| Compound | Case | Method | Remark | C_Q (e²qQ/h) of ⁷¹Ga [MHz] | Asymmetry parameter of the nuclear quadrupole interaction |
|---|---|---|---|---|---|
| low-density a-InGaZnO$_4$ (ρ = 5.24 g/cm³) | Ga atom (with a share of the trapped electrons; neighbours O at 1.87, 1.90 and 1.92 Å; nearest metal Zn at 2.51 Å; 1.81 Å from the defect) at an O vacancy (charge 0; the missing O was bonded to 1 In, 1 Ga and 1 Zn; nearest metals Zn at 1.6 Å, Ga at 1.8 Å, In at 2.5 Å, Zn at 2.6 Å and In at 3.1 Å) | DFT (r2SCAN) | such values missed their lab check; a learned potential made the glass | -13.3 | 0.60 |